First-principles data

When Mo(110) with adsorbed Mo(CH$_2$CHCH$_2$)$_2$ is calculated with r2SCAN+rVV10//rev-vdW-DF2 (remark: the same calculation in rev-vdW-DF2 missed its lab check), the energy of formation from Mo(s), CH$_4$(g) and H$_2$(g) is 3.42 eV.

When the Si$_{\mathrm{Al}}$ defect in wurtzite AlN [P6$_3$mc] (charge 0, spin 1/2, about Cs symmetry, nucleus: Si with 4 N at 1.80 to 1.89 Å, part of the defect and with the most spin) is calculated with r2SCAN on HSE06 geometries (remark: this charge is never the stable one; the isotropic part lacks core polarization), the isotropic HFCC of ²⁹Si is -120 MHz and the axial component b of the ²⁹Si hyperfine tensor (A∥ = a + 2b) is -20.7 MHz.

When H abstraction from Si$_2$H$_6$* forming SiH$_3$SiH$_2$* and H* on Ru(0001) functionalized with 1.9 acac per nm² (1.59 nm² cell, acac: acetylacetonate) is calculated with rev-vdW-DF2, the Si-H bond length in the transition state (breaking bond) is 2.18 Å, the magnitude of the imaginary vibrational wavenumber at the saddle point, slab kept rigid is 272 cm-1, the q$_{ads}$(TS), net Bader charge is 0.54 e and the zero-point energy correction to the forward activation energy is -0.03 eV.

When the reaction Mo(CO)6 → Mo(CO)5* + CO at a full inhibitor layer of trimethoxy(phenyl)silane (bound by SiPh(OMe)3 + H* → SiC8H11O2* + CH4O; 2.1 per nm²) on amorphous SiO$_2$ film surface with an areal OH density of 4.1/nm² (1.45 nm² cell) is calculated with ωB97M-V//r2SCAN+rVV10 (remark: not checked against measurements; one patch of a glass that a learned potential made; the slab has a lower form), the reaction energy from the separated reactants to the adsorbed products is 0.90 eV and the reaction energy from the separated reactants to the separated products is 0.38 eV.

We ran r²SCAN on an In atom (bonded to 5 O; 3.96 Å from the defect) at interstitial H (charge -1; as H on metal; nearest metals Zn at 1.8 Å, In at 2.0 Å, In at 2.1 Å, Zn at 3.2 Å and In at 3.3 Å) in amorphous In-Ga-Zn-O (In:Ga:Zn = 10:1:1) (remark: such values missed their lab check, which had only other elements; a learned potential made the glass; usually not the lowest form at this charge) and found that its ¹¹⁵In C_Q is 237 MHz and its quadrupolar asymmetry parameter η$_Q$ is 0.55.

When an N atom (bonded to N and 2 C, and to Cu of the surface) of intact adsorbed Me2NNH2 on clean Cu(111) surface (coverage 1.14 per nm²) is calculated with r2SCAN ΔSCF on r2SCAN+rVV10 geometries (remark: its lab check passed, but had no case like this; the hole is probably overscreened in this small cell), the E$_B$(N 1s) (E$_F$ = 0, calibrated to one experimental line) is 401.11 eV.

We ran PBE0-D3(BJ) on r2SCAN+rVV10 geometries on one HF molecule in a-SiN:H ([H] = 20 at.%, cell composition Si$_{44}$N$_{62}$H$_{26}$) (at one cell's bottleneck, in a ring of 7 Si and 7 N atoms, centred 0.88 Å from the nearest atom of the undisturbed glass, closest contact H to H 1.09 Å) (remark: not checked against measurements; the glass is a bond-switching model; for the intact gas, which may also react with the glass) and found that its gas permeation barrier, taken as the maximum insertion energy along the easiest path through the glass with respect to the free gas is 2.26 eV and its bottleneck energy of the easiest diffusion path through the glass, relative to the most stable site is 3.11 eV.

When a surface Si atom (bonded to 4 Ni and Si, and to Cl of the adsorbate; 0.1 Å above the adsorbate-free surface's top heavy atom) beside reacted SiMe3Cl (split into C3H9Si (on Si) and Cl (on Si)) on clean NiSi(010) (Pnma setting, b the shortest axis) (coverage 0.89 per nm²) is calculated with r2SCAN on r2SCAN+rVV10 geometries (remark: the thin slab distorts; the surface is metastable, as it has a lower form; other products may be lower), the ground-state Bader charge of Si is 0.86 e and the Bader atomic charge q(Si) in the core-hole final state, hole charge counted is 0.08 e.